Computed values

Crystal & Space group & Method & Remark & Result \\
\hline
Pb2BaO3 & C2/c, #15 & r2SCAN meta-GGA & - & mean distance from Pb to its 3 nearest neighbours 2.216 Å \\
Zn3Ca2SrBa6 & Cmm2, #35 & r2SCAN meta-GGA & - & density of states within about 0.4 eV of the Fermi level 1.121 states/eV per atom \\
Zr3V3Au2 & R32 & DFT (PBEsol) & - & density of states within about 0.4 eV of the Fermi level 1.033 states/eV per atom; shear modulus (Hill average) 65.74 GPa; Young's modulus (Hill average) 172.8 GPa; highest zone-centre vibration of the computed cell 301.4 cm⁻¹; energy of mixing from V3Au and Zr3Au in the Pm-3n structure 55.82 meV/atom; Poisson's ratio (Hill average) 0.314 \\
ZnHg3SeTe3 & Pm, #6 & BEEF-vdW & - & volume 34.6 Å³ per atom \\
Al4NiCuTa4 & Amm2, #38 & r2SCAN meta-GGA & - & density 10.41 g/cm³; mean distance to the nearest neighbour 2.658 Å; lattice constant a 4.011 Å; lattice constant b 4.014 Å; lattice constant c 18.90 Å; mean distance from the Ni site to its 12 nearest neighbours 2.676 Å \\
HfZrV2Sn2 & Cmcm & r2SCAN meta-GGA & - & volume 19.4 Å³ per atom \\
Rb2SiF2Cl4 & C2/m, #12 & DFT (PBEsol) & doubtful & hole mass (harmonic mean over directions) 1.562 m_e \\
CaInF6 & Fm-3m & DFT (PBEsol) & without LO-TO splitting & highest zone-center phonon frequency 526 cm⁻¹ \\